Computed values

Calculations on the reaction B-N + NH3 → B-NH2 + H-N of one molecule with one B-N bond in a-SiBCN containing 8 at.% H (Si28B24N54C8H10 cell) (at one 1.46 Å bond picked for a low transition state, with the attacked B bonded to 1 N and 2 C, and the leaving N to 1 B and 2 Si at angles of 98° and 130° to the bond, with the molecule beside it, before it reacts) with r2SCAN+rVV10 (remark: the glass is a bond-switching model) yield a Bader charge on B at the site of attack of 1.93 e, a partial charge (Bader) on the leaving N of -2.31 e, a Bader charge of the molecule-derived N of -1.44 e and a Bader charge on the transferred H atom of 0.44 e.